First-principles data

1. TiTc3O12 (Im-3m): PBEsol+DMFT at 600 K, paramagnetic DMFT mass enhancement 1/Z 1.08, linear specific-heat coefficient γ (DMFT, per f.u.) 8.4 mJ/(mol K²), largest instantaneous local magnetic moment along one axis from DMFT 1.66 μ_B, maximum persistent local magnetic moment along one axis in the paramagnetic state (DMFT) 0.05 μ_B, paramagnetic DMFT band gap 0.0 eV
2. VCo3Pd2 (C2/m), double counting: fixed, bands: pbesol, kelvin: 600: PBEsol+DMFT at 600 K with a fixed double counting, paramagnetic DMFT mass enhancement 1/Z 2.15, linear specific-heat coefficient γ (DMFT, per f.u.) 61.5 mJ/(mol K²), maximum persistent local magnetic moment along one axis in the paramagnetic state (DMFT) 0.93 μ_B, largest instantaneous local magnetic moment along one axis from DMFT 2.03 μ_B
3. RuOs2O6 (Pbcn): PBEsol+DMFT at 600 K, paramagnetic DMFT mass enhancement 1/Z 1.10, linear specific-heat coefficient γ (DMFT, per f.u.) 9.8 mJ/(mol K²), largest instantaneous local magnetic moment along one axis from DMFT 1.36 μ_B, maximum persistent local magnetic moment along one axis in the paramagnetic state (DMFT) 0.20 μ_B, paramagnetic DMFT band gap 0.0 eV
4. WTc3O12 (Im-3m): PBEsol+DMFT at 600 K, paramagnetic DMFT mass enhancement 1/Z 1.13, linear specific-heat coefficient γ (DMFT, per f.u.) 11.3 mJ/(mol K²), largest instantaneous local magnetic moment along one axis from DMFT 1.69 μ_B, maximum persistent local magnetic moment along one axis in the paramagnetic state (DMFT) 0.14 μ_B, paramagnetic DMFT band gap 0.0 eV
5. MnThN3 (Pm-3m): PBEsol+DMFT at 600 K, paramagnetic DMFT mass enhancement 1/Z 2.97, linear specific-heat coefficient γ (DMFT, per f.u.) 41.4 mJ/(mol K²), DMFT local moment μ_loc (instantaneous) 2.48 μ_B, DMFT persistent local moment 1.82 μ_B, paramagnetic DMFT band gap 0.0 eV